crystal & case & method & remark & result \\
\hline
polar o-phase (Pca21) Hf₀.₅Zr₀.₅O₂ (011) film with 8 layers of metal ions and vacuum on both sides & P ∥ c, alternating Hf/Zr planes, 3 O_ads (peroxo) per face per 37 Å² & LDA on r2SCAN+rVV10 geometries & not checked against measurements; includes the effect of the field from its faces' net charge & surface excess energy per unit area relative to the parent crystal and gaseous O₂ at 0 K, averaged over both sides 1.903 J/m^2; energy with respect to the bulk monoclinic (P21/c) phase and isolated O₂ at 0 K 599.8 meV per cation \\
a free-standing (101) film of 12 cation layers cut from polar orthorhombic (Pca21) ZrO2 & polar axis c, bare, faces named by its polarization as cut & LDA on r2SCAN+rVV10 geometries & not checked against measurements; the film left that phase as it relaxed, and what it became depends on the search & surface excess energy per unit area relative to the parent crystal, averaged over both sides 1.733 J/m^2; relative energy ΔE referenced to monoclinic P21/c bulk 374.3 meV per cation; vacuum level offset ΔE_vac (positive polar face minus negative polar face) -0.01 eV \\